DFT results

According to PET-OMAD-S (machine-learned potential), hexagonal Cu₆Y₆TeSe₂ (#189) has a bulk modulus of 75 GPa.
According to GGA-PBEsol, monoclinic AgLi₂FrS₂ (#12) has a bulk modulus of 10 GPa.